Computed values

LDA predicts that Ag4TiGeS6 (space group P1) (remark: doubtful: it includes the strain energy of another functional's geometry) has a mixing enthalpy with respect to Cc Ag2GeS3 and Cc Ag2TiS3 of -5.232 meV per atom.